First-principles data

LaCaSi4 in I-4m2, on the lattice of SrCaSi4 by r²SCAN+SOC → density of states N(E) averaged over approximately E_F ± 0.2 eV 0.346 states/eV per atom